{"formula": "CaBe₂As₂", "sg": "P-3m1, #164", "xc": "r2SCAN+rVV10", "ΔH_f [eV per atom]": -0.8}
{"formula": "Ag₂ZrI₆", "sg": "R-3, #148", "xc": "r2SCAN+rVV10", "ΔH_f [eV per atom]": -0.7}
{"formula": "ZrSb", "sg": "Cmcm, #63", "xc": "r2SCAN", "ΔH_f [eV per atom]": -0.8}
{"formula": "BaAg₂Ge₂", "sg": "I4/mmm, #139", "xc": "r2SCAN", "ΔH_f [eV per atom]": -0.4}
{"formula": "SrTbAl₄", "sg": "Pmma, #51", "xc": "r2SCAN", "ΔH_f [eV per atom]": -0.4}
{"formula": "SrAlSiN3", "sg": "Cc", "xc": "r2SCAN+rVV10", "ΔH_f [eV per atom]": -1.5}
{"formula": "FePdSb", "sg": "P4/nmm", "xc": "r2SCAN", "ΔH_f [eV per atom]": -0.1}
{"formula": "CaLuPd₂", "sg": "Fm-3m, #225", "xc": "PBE", "ΔH_f [eV per atom]": -0.8}